HSE06 gives Cu3AgBi2O8 (P-1, triclinic) a largest atomic spin magnetic moment of 0.681 Bohr magnetons.
HSE06 gives a Ge dopant on an In site (site 1 of 3) in In6AlSb7 (I-4m2, tetragonal) (1-in-12 replacement) a calculated occupied-unoccupied gap of 0.000 eV.